First-principles data

With r²SCAN+rVV10 and r²SCAN, we obtain for HgZnTe2 (space group Pmn21) (remark: signs depend on the cell's orientation) a piezoelectric coefficient d15 of 4.6 pC/N, a piezoelectric coefficient d24 of 6.4 pC/N, a piezoelectric coefficient d31 of 1.6 pC/N, a piezoelectric coefficient d32 of 0.3 pC/N and a piezoelectric coefficient d33 of -0.7 pC/N. Calculations on MgCdSe2 (space group R3m) with r²SCAN+rVV10 and r²SCAN (remark: signs depend on the cell's orientation) yield a piezoelectric coefficient d15 of 3.9 pC/N, a piezoelectric coefficient d22 of 4.6 pC/N, a piezoelectric coefficient d31 of 3.0 pC/N and a piezoelectric coefficient d33 of -6.1 pC/N. With r²SCAN+rVV10 and r²SCAN, we obtain for Ba2ZnTe2F2 (space group P-4m2) (remark: signs depend on the cell's orientation) a piezoelectric coefficient d15 of 1.3 pC/N and a piezoelectric coefficient d31 of -1.0 pC/N. Calculations on CoMnO4 (space group Pmc2_1) with r²SCAN+U+rVV10 and HSE06 (remark: signs depend on the cell's orientation) yield a piezoelectric coefficient d15 of 6.5 pC/N, a piezoelectric coefficient d24 of 7.1 pC/N, a piezoelectric coefficient d31 of 0.1 pC/N, a piezoelectric coefficient d32 of 0.1 pC/N and a piezoelectric coefficient d33 of -0.5 pC/N. Calculations on Ta2Ru3Sn2 (space group R3m) with r2SCAN meta-GGA (remark: signs depend on the cell's orientation) yield a piezoelectric coefficient d15 of 4.1 pC/N, a piezoelectric coefficient d22 of 5.4 pC/N, a piezoelectric coefficient d31 of 1.2 pC/N and a piezoelectric coefficient d33 of -2.6 pC/N. Calculations on Mg2ZrSnO6 (space group R3) with r2SCAN meta-GGA (remark: signs depend on the cell's orientation) yield a piezoelectric coefficient d11 of -0.1 pC/N, a piezoelectric coefficient d14 of -0.1 pC/N, a piezoelectric coefficient d15 of 3.4 pC/N, a piezoelectric coefficient d22 of 1.6 pC/N, a piezoelectric coefficient d31 of -0.8 pC/N and a piezoelectric coefficient d33 of -1.6 pC/N. Calculations on Sr14Sn3As12 (space group R3) with r²SCAN+rVV10 and r²SCAN (remark: signs depend on the cell's orientation) yield a piezoelectric coefficient d11 of 0.8 pC/N, a piezoelectric coefficient d14 of -0.6 pC/N, a piezoelectric coefficient d15 of -3.4 pC/N, a piezoelectric coefficient d22 of 2.4 pC/N, a piezoelectric coefficient d31 of 2.4 pC/N and a piezoelectric coefficient d33 of -10.2 pC/N. With r2SCAN meta-GGA, we obtain for BaMg2Al2N4 (space group Cm) (remark: signs depend on the cell's orientation) a piezoelectric coefficient d31 of -0.8 pC/N, a piezoelectric coefficient d32 of 0.0 pC/N, a piezoelectric coefficient d33 of 0.2 pC/N and a piezoelectric coefficient d35 of -1.6 pC/N. Calculations on Ba2VOF6 (space group Cc) with r²SCAN+U and HSE06 (remark: signs depend on the cell's orientation) yield a piezoelectric coefficient d11 of 1.3 pC/N, a piezoelectric coefficient d12 of 1.0 pC/N, a piezoelectric coefficient d13 of -4.5 pC/N, a piezoelectric coefficient d15 of 4.4 pC/N, a piezoelectric coefficient d24 of -2.0 pC/N and a piezoelectric coefficient d26 of -0.9 pC/N. With r2SCAN meta-GGA, we obtain for MnP4 (space group Cc) (remark: signs depend on the cell's orientation) a piezoelectric coefficient d31 of -0.4 pC/N, a piezoelectric coefficient d32 of -0.1 pC/N, a piezoelectric coefficient d33 of 0.1 pC/N and a piezoelectric coefficient d35 of -0.7 pC/N. With r2SCAN meta-GGA, we obtain for LAMOX (La2Mo2O9) (space group P1) (remark: signs depend on the cell's orientation) a piezoelectric coefficient d31 of -4.8 pC/N, a piezoelectric coefficient d32 of 2.6 pC/N, a piezoelectric coefficient d33 of 6.2 pC/N, a piezoelectric coefficient d34 of -0.6 pC/N, a piezoelectric coefficient d35 of -5.3 pC/N and a piezoelectric coefficient d36 of 4.0 pC/N. With r2SCAN meta-GGA, we obtain for Bi12TiO20 (space group I23) (remark: signs depend on the cell's orientation) a piezoelectric coefficient d14 of 52.7 pC/N. Experimentally, it has a piezoelectric coefficient d14 of 48 pC/N (sillenite, single crystal). With r2SCAN meta-GGA, we obtain for ZnTiAs2O6 (space group Cm) (remark: signs depend on the cell's orientation) a piezoelectric coefficient d31 of -2.3 pC/N, a piezoelectric coefficient d32 of -1.3 pC/N, a piezoelectric coefficient d33 of -6.0 pC/N and a piezoelectric coefficient d35 of 3.5 pC/N. With r2SCAN meta-GGA, we obtain for MnAlSi (space group I4mm) (remark: signs depend on the cell's orientation) a piezoelectric coefficient d15 of 3.9 pC/N, a piezoelectric coefficient d31 of 2.1 pC/N and a piezoelectric coefficient d33 of -8.3 pC/N. With r2SCAN meta-GGA, we obtain for Cu2CdSiSeS3 (space group Cm) (remark: signs depend on the cell's orientation) a piezoelectric coefficient d31 of 1.6 pC/N, a piezoelectric coefficient d32 of -2.3 pC/N, a piezoelectric coefficient d33 of 1.4 pC/N and a piezoelectric coefficient d35 of -0.1 pC/N. With r²SCAN+rVV10 and r²SCAN, we obtain for Cu2MgSnTe4 (space group I-42m) (remark: signs depend on the cell's orientation) a piezoelectric coefficient d14 of 2.6 pC/N and a piezoelectric coefficient d36 of -0.1 pC/N.